Simulation summary

PBEsol on HSE06 bands + SOC run on rhombohedral AlBAs2 (R3m, rhombohedral) finished: one-third of the trace of the electron mobility tensor at room temperature = 385.3 cm²/(V s), electron mobility (⊥ c, 300 K) = 353.1 cm²/(V s), electron mobility μe in the c direction at room temperature = 449.7 cm²/(V s)
PBEsol on HSE06 bands + SOC run on trigonal scandium aluminum nitride ScAlN2 (P3m1, trigonal) finished: one-third of the trace of the electron mobility tensor at room temperature = 70.07 cm²/(V s), electron mobility (⊥ c, 300 K) = 93.76 cm²/(V s), electron mobility μe in the c direction at room temperature = 22.68 cm²/(V s)